{"formula": "amorphous indium gallium zinc oxide with an atomic ratio of In:Ga:Zn = 1:4:1", "case": "In atom (neighbours O at 2.08, 2.13, 2.15, 2.25 and 2.27 Å; nearest metal Ga at 2.85 Å; 2.31 Å from the defect) at an O vacancy (charge +1; the missing O was bonded to 1 In, 2 Ga and 1 Zn; nearest metals Ga at 1.8 Å, In at 2.3 Å, Zn at 2.7 Å, Ga at 2.8 Å and Zn at 3.2 Å)", "xc": "LAK on r2SCAN geometries", "remark": "a learned potential made the glass; this form is never the stable one in HSE06", "integrated s spin density within the atom's PAW sphere [electrons]": 0.032, "p component of the local spin magnetization in the PAW sphere [electrons]": 0.028, "on-site d spin population (PAW sphere) [electrons]": 0.009}
{"formula": "amorphous Ga2O3", "case": "O atom (neighbours Ga at 1.84 Å (which has 4 O), Ga at 1.86 Å (3 O), Ga at 2.13 Å (5 O); 3.26 Å from the defect) at an O vacancy (charge +1; the missing O was bonded to 2 Ga; nearest metals Ga at 1.8 Å, Ga at 1.9 Å, Ga at 2.6 Å, Ga at 3.6 Å and Ga at 3.6 Å)", "xc": "LAK on r2SCAN geometries", "remark": "a learned potential made the glass; the structure isn't a minimum in HSE06; this form is never the stable one in HSE06", "integrated s spin density within the atom's PAW sphere [electrons]": 0.002, "p component of the local spin magnetization in the PAW sphere [electrons]": 0.040}